Computed values

When BaAl2ZrO6 (space group R32) is calculated with RPBE, the CBM effective mass is 0.91 m_0.
When a sheet of WMoSe3Te (+1.5% uniaxial strain in its plane, at right angles to a shortest lattice vector) is calculated with PBE, the CBM effective mass is 0.46 m_0.
When B3Sb2As (space group Imm2) ((001) in-plane biaxial strain of -1.5%) is calculated with LDA, the CBM effective mass is 0.29 m_0.
When Ba3ZrTi2O9 (space group Pmm2) is calculated with r²SCAN, the CBM effective mass is 0.81 m_0.
When Sc2InAl3N6 (space group C2/m) is calculated with PBE (remark: doubtful), the CBM effective mass is 0.33 m_0.
When Pb2TiMnO6 (space group Fm-3m) is calculated with PBE (remark: not the ground state; doubtful), the CBM effective mass is 0.67 m_0.
We ran SCAN on CuBiSbCl (space group R3m) (1 GPa) (remark: doubtful) and found that its CBM effective mass is 0.06 m_0.
When In2AsBr (space group P-6m2) is calculated with LDA (remark: doubtful: the gap is so narrow that the bands may be inverted), the CBM effective mass is 0.47 m_0.
When InGaO3 II is calculated with LDA, the CBM effective mass is 0.19 m_0.
When ordered W0.25Mo0.75STe (space group Pm) ((001) in-plane biaxial strain of +3%) is calculated with rev-vdW-DF2, the CBM effective mass is 0.72 m_0.
We ran PBE on ordered Sc0.4In0.4Al0.2N (space group Imm2) and found that its CBM effective mass is 0.18 m_0.
We ran TPSS on La2LuAlO6 (space group C2/m) (+1.6% [001] uniaxial strain) and found that its CBM effective mass is 1.04 m_0.
When YSc2InN4 (space group P2/m) is calculated with LAK, the CBM effective mass is 0.36 m_0.
When alpha-LiH2N (space group I-4) (-4.5% biaxial strain in the (110) plane, other dimensions held) is calculated with PBEsol, the CBM effective mass is 0.56 m_0.
When LiBiO3 (space group R-3) is calculated with PBE, the CBM effective mass is 0.37 m_0.
We ran GFN1-xTB (tight binding) on GeSi2N4 (space group Pm) ((001) in-plane biaxial strain of +1.2%) and found that its CBM effective mass is 0.84 m_0.
We ran optB88-vdW on AlGa2BN4 (space group Pm) and found that its CBM effective mass is 0.29 m_0.
We ran PBE on ordered Mg0.5Cd0.25Zn0.25O (space group P4mm) and found that its CBM effective mass is 0.24 m_0.
When Sr2ZrSnO6 (space group I4/m) is calculated with vdW-DF, the CBM effective mass is 0.46 m_0.
When anti-Ruddlesden–Popper Ca4As2O (space group I4/mmm) is calculated with PBE+D3, the CBM effective mass is 0.26 m_0.
When TaVO5 (space group P2_1/m) (shear strain of +6.75% between the [100] and [010] directions) is calculated with SCAN (remark: doubtful), the CBM effective mass is 3.99 m_0.
When HfZrO4 (space group P-4m2) (+2% uniaxial strain along [100]) is calculated with PBE, the CBM effective mass is 0.86 m_0.
We ran PBE+D3 on monoclinic Ag2CO3 and found that its CBM effective mass is 0.74 m_0.
When ordered Hf0.25Zr0.75O2 (space group Amm2) ((001) in-plane biaxial strain of -0.75%) is calculated with PBE, the CBM effective mass is 0.87 m_0.
We ran r²SCAN on an isolated sheet of SnSb2Te4 (under an in-plane biaxial strain of +1.5%) and found that its CBM effective mass is 0.11 m_0.
When Cs2AgSbCl6 double perovskite ((110) in-plane biaxial strain of +2%) is calculated with PBEsol, the CBM effective mass is 0.35 m_0.
When PbFCl (space group P6_3/mmc) (under uniaxial strain of +1% in the [0001] direction, other dimensions fixed) is calculated with SCAN (remark: doubtful), the CBM effective mass is 0.43 m_0.
When InSc3Al2N6 (space group P3m1) (constrained to the InGa3Al2N6 lattice) is calculated with PBE, the CBM effective mass is 0.42 m_0.
When brannerite-type CdV2O6 (space group C2/m) is calculated with r²SCAN+rVV10, the CBM effective mass is 1.71 m_0.
When La3Y3TaNbO14 (space group P1) is calculated with revTPSS (remark: doubtful), the CBM effective mass is 1.64 m_0.
When GaAl6N7 (space group R3m) ((0001) in-plane biaxial strain of -1.5%) is calculated with PBEsol, the CBM effective mass is 0.38 m_0.
When Sr3Zr2HfO9 (space group P4/mmm) is calculated with r²SCAN, the CBM effective mass is 0.52 m_0.